First-principles data

r2SCAN predicts that rhombohedral Mg-Ag-Sn compound Mg4Ag3Sn(11-20) surface (R-3m, No. 166) (4.7-Å-thick slab) has an E_surf of 0.72 J/m².
HSE12s predicts that Cd substituting for In in Zr2Pd2Ag2InAl (P-4m2) (1 in 4) has an electronic density of states near the Fermi level (within about 0.4 eV) of 0.380 states/eV per atom.